DFT results

## Zn2GeSiN4 in I-4
DFT-r2SCAN results
elastic stiffness C16: 1.4 GPa

## SrLaInO₄ in Pca2₁
DFT-r2SCAN results
elastic stiffness C11: 190 GPa
elastic stiffness C12: 92.3 GPa
elastic stiffness C13: 107 GPa
elastic stiffness C22: 150 GPa
elastic stiffness C23: 89.7 GPa
elastic stiffness C33: 167 GPa

## Ca₇CuPt₂O₁₂ in C2
r2SCAN and HSE06 results
elastic stiffness C46: 10.5 GPa

## Rb2S3 in Cmc21
r2SCAN+rVV10 and r2SCAN results
elastic stiffness C11: 33.9 GPa
elastic stiffness C12: 17.6 GPa
elastic stiffness C13: 11.5 GPa
elastic stiffness C22: 27.5 GPa
elastic stiffness C23: 12.6 GPa
elastic stiffness C33: 26.0 GPa